Computed values

Al(CH$_{3}$)$_{3}$ adsorbed on the Rh(111) surface by detailed balance with unit sticking on optB88-vdW//rev-vdW-DF2 (remark: the same calculation in rev-vdW-DF2 missed its lab check on binding energies) => desorption rate constant at 200 °C, log10(k/s⁻¹) -4.5, desorption rate constant at 300 °C, log10(k/s⁻¹) -0.6, desorption rate constant at 400 °C, log10(k/s⁻¹) 2.1